clean (110) surface of tungsten, reaction C7H5O* + H2O → benzaldehyde + OH* at a full inhibitor layer of benzaldehyde (bound by benzaldehyde → C7H5O* + ½ H2; 2.0 per nm²), 1.48 nm² supercell, gas pressure 10 Pa by transition-state theory on rev-vdW-DF2//r2SCAN+rVV10 (remark: r2SCAN+rVV10 missed its lab check on layers' densities and losses) → log10(k_rev/s⁻¹) at 250 °C 1.7, activation energy from the local Arrhenius slope for gaseous product desorption at 250 °C 4.37 eV, log10 of the first-order rate constant for desorption of the gaseous product in s⁻¹ at 250 °C -21.3, log10 of the fraction of impinging molecules that react at 250 °C -26.7
bare Ru(0001), reaction HfCl4 → HfCl3* + Cl* at a full inhibitor layer of thiophene (bound by thiophene → C4H4S*; 2.5 per nm²), less one molecule per cell,, 1.57 nm² cell, gas at 10 Pa by transition-state theory on optB88-vdW//r2SCAN+rVV10 (remark: not checked against measurements; an unconfirmed saddle; with estimated vibrations) → log10(k_rev/s⁻¹) at 250 °C 11.5, log10 of the fraction of impinging molecules that react at 250 °C 0.0
a-HfO2 with an OH site density of 6.7 sites/nm², reaction O-H* + Hf(NEtMe)4 → O-Hf(NEtMe)3* + HNEtMe (Hf(NEtMe)4 = tetrakis(ethylmethylamido)hafnium) at a full inhibitor layer of trimethoxy(propyl)silane (bound by Si(nPr)(OMe)3 + H* → SiC5H13O2* + CH4O; 2.5 per nm²), less one molecule per cell,, 1.19 nm² supercell, gas pressure 10 Pa by transition-state theory on r2SCAN+rVV10 (remark: not checked against measurements; one patch of a glass that a learned potential made; with estimated vibrations) → log10(k_rev/s⁻¹) at 250 °C 2.8, log10 of the fraction of impinging molecules that react at 250 °C -13.7
bare TiN(100), reaction MoF6 → MoF5* + F* at a full inhibitor layer of acetylacetone (enol) (bound by Hacac → C5H7O2* + ½ H2; 3.4 per nm²), 1.78 nm² cell, gas at 10 Pa by transition-state theory on rev-vdW-DF2//r2SCAN+rVV10 (remark: not checked against measurements; a product has no bond to the surface, and might desorb; each molecule is taken to wait as the bound ion; from a constrained structure, not a true saddle; its electronic state is in doubt; the top may be a constrained point on the way into the layer; with estimated vibrations) → log10(k_rev/s⁻¹) at 400 °C -1.4